DFT results

amorphous multicomponent oxide with In, Ga and Zn cations in a mole ratio of 1:3:2, in the absence of defects
functional: r2SCAN with semicore states
remark: such values missed their lab check, which had only other elements; a learned potential made the glass
ensemble average of the mean ¹¹⁵In C_Q magnitude over 8 quenched structures: 227 MHz
mean absolute ¹¹⁵In quadrupolar coupling constant C_Q (minimum of 8 quenched samples): 194 MHz
average magnitude of the ¹¹⁵In quadrupole coupling constant C_Q, highest of 8 melt-quenched structures: 275 MHz
1σ spread of the average magnitude of the ¹¹⁵In nuclear quadrupole coupling constant (C_Q) over 8 quenched structures: 24 MHz